Calculated properties

## C3Ta2Ti in Immm, (103) face
r²SCAN results
adsorption energy of whole H2 in r2SCAN: -0.13 eV

## CRh2Y6 in P21/c, (10-2) face
r²SCAN results
adsorption energy of whole H2 in r2SCAN: -0.10 eV

## AlGdO3 perovskite in Pnma, (121) face
r²SCAN results
adsorption energy of whole H2 in r2SCAN: -0.09 eV

## La3SbSe2 in Immm, (010) face
r²SCAN results
adsorption energy of whole H2 in r2SCAN: -0.14 eV

## perovskite CeO3Sc, (100) face
r²SCAN results
adsorption energy of whole H2 in r2SCAN: -0.19 eV

## O15Sc16 in R-3m, (10-14) face
r²SCAN results
adsorption energy of whole H2 in r2SCAN: -0.13 eV

## ilmenite MgO3Ti, (01-12) face
r²SCAN results
adsorption energy of whole H2 in r2SCAN: -0.15 eV

## Ag4Au4Ba3 in Immm, (114) face
r²SCAN results
adsorption energy of whole H2 in r2SCAN: -0.07 eV

## Co3Te8 in R-3, (10-11) face
r²SCAN results
adsorption energy of whole H2 in r2SCAN: -0.10 eV

## AlNaTe2 in I-42d, (110) face
r²SCAN results
adsorption energy of whole H2 in r2SCAN: -0.07 eV

## CN2Sc6 in C2/m, (100) face
r²SCAN results
adsorption energy of whole H2 in r2SCAN: -0.10 eV

## Y2AsS in R-3m, (10-14) surface
r²SCAN results
adsorption energy of whole H2 in r2SCAN: -0.18 eV

## Ni5O6 in C2/m, (10-1) surface
r²SCAN results
adsorption energy of whole H2 in r2SCAN: -0.21 eV

## BaNb2O6 in Pbam, (010) surface
r²SCAN results
adsorption energy of whole H2 in r2SCAN: -0.09 eV

## GeLi2Te4Zn in I-4, (100) face
r²SCAN results
adsorption energy of whole H2 in r2SCAN: -0.22 eV

## 10H-SZn, (11-20) face
r²SCAN results
adsorption energy of whole H2 in r2SCAN: -0.07 eV